Computed values

At the SevenNet-0+D3(BJ) (machine-learned potential) level, a neutral Ga-on-P antisite (site 4 of 7) in InGa4Al2P7 (space group R3m) (42-atom cell, from the pure elements) shows an E_form of 1.67 eV.
According to DFT (PBEsol), CuGa2S3I (space group P1) (remark: doubtful: it relaxed to a cell whose proportions differ from the given one's by over 8%) has a harmonic mean of the directional hole effective masses of 0.897 m_e.
According to hybrid DFT (HSE06), S substituting for O (site 3 of 4) in Cu4In3GaO8 (space group P2/m) (1 in 16) has a computed widest gap in the density of states around EF of 1.777 eV and a computed energy gap between occupied and unoccupied states of 1.777 eV.
According to PBEsol+U, tin-site manganese in Sr2SnO4 (space group P42/ncm) (substitution level 1/4) has a net μ_spin per cell of 3 μ_B and a maximum local spin moment of 2.935 μ_B.
At the r2SCAN+D3(BJ) level, tellurium-site bismuth in InGaSTe (space group P-6m2) (substitution level 1/8) shows a substitutional energy of 1.15 eV.
According to PBEsol+U, Zn substituting for Al in K2H2AlOF5 (space group Cmcm) (1 in 4) has a net μ_spin per cell of 1 μ_B and a maximum local spin moment of 0.181 μ_B.
According to DFT (PBEsol), the (10-10) facet of Sc3Pd2Ni (space group P-3m1) (11.8 Å thick film) has an electronic DOS in a window of about ±0.2 eV centered on the Fermi energy of 0.725 states/eV per atom.
At the DFT (PBEsol) level, a thin (101)-oriented layer of CdO (thickness of about 10 Å, with substitution of the outermost Cd by Hg) shows a mean nearest-neighbour distance of 2.066 angstrom, a thickness d from the bottommost to the topmost atom of 8.658 angstrom and a nearest-neighbour distance from a substitution site to the rest of the slab of 1.987 angstrom.
At the hybrid DFT (HSE06) level, the (1 1 0) facet of NbRu3Ge2 (space group P4/mmm) (6.3 Å thick film) shows an electronic DOS in a window of about ±0.2 eV centered on the Fermi energy of 0.331 states/eV per atom.
At the DFT (r2SCAN) level, Na2TlNbO4 (space group I-42m) shows a threshold energy for strong absorption (10 per micrometer) of 4.101 eV, a R at 589 nm of 12.03 %, a refractive index at a wavelength of 589 nm of 2.062, an imaginary part of the refractive index at 589 nm of 0.000, a refractive index at a wavelength of 193 nm of 2.414 and an imaginary part of the refractive index at 193 nm of 1.177.
According to hybrid DFT (HSE06), a two-dimensional structure of MgNi3F8 (space group R-3m) (2-layer stack) has a magnetic moment of 0.50 μ_B/atom.
According to mBEEF, the (010) surface of Ag2HgSiSe3Te (space group Cm) (8.3 Å film) (remark: doubtful: it includes the strain energy of another functional's geometry) has an E_surf of 0.16 J/m2.
According to hybrid DFT (HSE06), half-Heusler ZrNiGe (space group F-43m) has a polycrystalline longitudinal elastic wave velocity vl of 6.071 km/s, an aggregate shear-wave velocity VS of 3.501 km/s and a Debye temperature from elastic constants of 453.4 K.
According to DFT (PBEsol), the (1 0 0) facet of Cd3Zn3S4Se2 (space group C2) (18.1 Å thick film) has a computed lowest direct bandgap of 1.525 eV.
At the N12-SX level, a thin (11-20)-oriented layer of Ba2AuCu (thickness of about 9 Å, with substitution of the outermost Au by Pt) shows a computed band gap of 0.00 eV.
According to SCAN, a neutral phosphorus interstitial in Al5P4Sb (space group Cm) (30-atom supercell, referenced to the pure elements) (remark: doubtful: it includes the strain energy of another functional's geometry) has an E_form of 2.72 eV.
According to SevenNet-0 (machine-learned potential), tellurium-site bromine in Y2TeSe (space group P4mm) (substitution level 1/8) has a substitutional energy of 0.52 eV.
At the r2SCAN+D3(BJ)-ATM level, Sc substituting for Hf (next to 3 Se and 3 Te) in Hf3TiSe4Te4 (space group P3m1) (1 in 9) shows an electronic DOS in a window of about ±0.4 eV centered on the Fermi energy of 0.261 states/eV per atom.
According to DFT (PBEsol), the (1 0 0) facet of KAgSe (space group P4/nmm) (8.9 Å thick film) has a valence band maximum below the vacuum level of 3.46 eV.
According to DFT (PBEsol), Co8Ga (space group I4/mmm) has a magnetic moment of 1.29 μ_B/atom.
According to DFT (r2SCAN), the (1 0 0) facet of Ta5Pd (space group Cmmm) (6.9 Å thick film) has a work function Φ of 4.63 eV.
According to DFT (PBEsol), hafnium-site yttrium in HfCrSi (space group Pnma) (substitution level 1/8) has a substitutional energy of 0.97 eV.
At the DFT (PBEsol) level, a neutral selenium monovacancy (next to 2 Cu and 1 Se) in CsCuSe4 (space group P212121) (48-atom supercell, referenced to the pure elements) shows an E_form of 0.91 eV.
At the DFT (r2SCAN) level, the (10-10) surface of Na3Ba3AsSb2 (space group P-62m) (21.6 Å film) shows an E_surf of 0.63 J/m2.